First-principles data

Formula; Space group; Theory; Site magnetic moment (max.) [Bohr magnetons]; Magnetisation μ0M [T]; Lowest energy among non-FM spin configurations, referenced to FM [meV per magnetic atom]
Ag₂NiGeO₄; P2/m; r2SCAN+U; 1.68; 0.00; -6